Calculated properties

DFT-HSE06 predicts that tetragonal Hf3FeAl4 in No. 123 has a calculated VBM–CBM gap of 0.00 eV.